formula	space group	system	functional	remark	result
α-cristobalite SiO2(101) with 4.9 NH2 per nm²	-	etch step (*O)3SiF + HCl(g) → (*O)2SiClF + *OH (HCl breaking the Si-O back bond), 1.63 nm² cell	r²SCAN+rVV10	the surface is metastable, as it has a lower form; charges from the smooth valence density	net atomic charge of the reacting O in the TS from Bader analysis -1.51 e; net atomic charge of the reacting Si in the TS from Bader analysis 3.19 e; net atomic charge of the reacting Cl in the TS from Bader analysis -0.75 e; net atomic charge of the reacting H in the TS from Bader analysis 0.67 e
HfF4(100)	-	ligand transfer F* + CH3COOH → CH3COO* + HF, which hands CH3COO to a top Hf atom (originally bonded to 6 F), 1.52 nm² cell	HSE06-D3(BJ)//r²SCAN+rVV10	not checked against measurements; the product has a lower form	ΔE<sub>r</sub> from isolated reactants to desorbed products -0.18 eV; E<sub>des</sub>(product) 0.64 eV
hydroxylated m-HfO<sub>2</sub>(-111) slab with 2.3 singly coordinated and 2.3 bridge-bonded OH groups per nm² of surface	-	reacted SiMe3F (split into C3H9Si (on O) and F (on Hf)), surface coverage 0.76 nm⁻²	r²SCAN on r²SCAN+rVV10 geometries	other products may be lower	adsorption-induced vacuum level shift ΔE<sub>vac</sub> (relative to the surface without adsorbate) -0.44 eV
homogeneous gas reaction in which MoO<sub>2</sub>Br<sub>2</sub> and SiCl(CH<sub>3</sub>)<sub>3</sub> swap ligands to yield MoO<sub>2</sub>BrCl and SiBr(CH<sub>3</sub>)<sub>3</sub>	-	-	PBE0-D3(BJ)//ωB97X-D3(BJ)	not checked against measurements	reaction enthalpy ΔH<sub>r</sub> (298 K) 7.7 kJ/mol
4H-SiC	-	interstitial Rh, 4H polytype, charge 0, spin 1/2, about C1 symmetry, nucleus: C with 4 Si at 1.86 to 1.89 Å, 2.74 Å from the atom with the most spin	HSE06	-	isotropic HFCC for ¹³C 16.5 MHz; axial component b of the carbon-13 hyperfine tensor (A∥ = a + 2b) 2.57 MHz; spin-up minus spin-down electron count in the atom's Voronoi cell 0.023 electrons; s-projected spin magnetization within the atom's PAW sphere 0.003 electrons; atomic p spin population ρ<sub>p</sub> (PAW sphere) 0.012 electrons
amorphous In-Ga oxide (In:Ga = 1:2)	-	O atom (bonded to 1 In and 2 Ga; 3.00 Å from the defect) at interstitial H (charge -1; as H on metal; nearest metals Ga at 1.6 Å, Ga at 2.2 Å, Ga at 2.6 Å, In at 2.8 Å and Ga at 3.1 Å)	LAK on r²SCAN geometries	such values missed their lab check; a learned potential made the glass; usually not the lowest form at this charge	C_Q(¹⁷O) 5.10 MHz
C–N bond cleavage in chemisorbed CN, leaving C and N adatoms on Ir(100)	-	-	rev-vdW-DF2	-	r(C···N) of the scissile bond in the transition structure 2.01 Å; imaginary frequency of the transition state (magnitude, rigid slab) 525 1/cm; q<sub>ads</sub>(TS), net Bader charge -0.90 e; E<sub>ZPE</sub>(TS) − E<sub>ZPE</sub>(IS) -0.05 eV
the reaction CH3CH(CH3)OH* → CH3CH(CH2)OH* + H* on Rh(111) precovered with 1.9 (EtCp) per nm²	-	1.57 nm² cell	rev-vdW-DF2	this method missed its lab check on clean surfaces' barriers	E<sub>a</sub> from the adsorbed reactant 0.78 eV
K at an Cu site in a-Cu<sub>50</sub>Ta<sub>50</sub>	-	arithmetic mean over sites	RPBE on r²SCAN geometries	the same calculation in r2SCAN missed its lab check; a learned potential made the glass; some hops differ from the host atom's; only 1 site gave a value; sites were chosen for an easy hop of the host's atom	activation energy of the vacancy hop relative to that of Cu itself (difference in barriers minus vacancy binding) -0.71 eV
RuAl	#221	atomic nitrogen adsorbed on the (110) surface, bulk-terminated stepped (5 4 -1) surface, step edge along [1-11], terrace width 10.9 Å, one N per 10.3 Å of step length, step site coordinated to 1 Ru on the terrace, 1 Ru at the step edge, and 1 Ru plus 1 Al at the foot of the step	PBEsol	not checked against measurements	E − E(most stable terrace site) -0.25 eV
SiI adsorbed on Co/Si-terminated CoSi2(110)	-	-	RPBE//rev-vdW-DF2	the same calculation in rev-vdW-DF2 missed its lab check	reaction energy to form it from the gases SiH<sub>4</sub>, HI and H<sub>2</sub> -1.40 eV
aniline adsorbed on bare zinc-blende ZnS(110)	-	molecular adsorption, coverage 0.82 nm⁻²	RPBE-D3//r²SCAN+rVV10	the same calculation in r2SCAN+rVV10 missed its lab check	E<sub>ad</sub> (negative values indicate attraction to the surface) -1.21 eV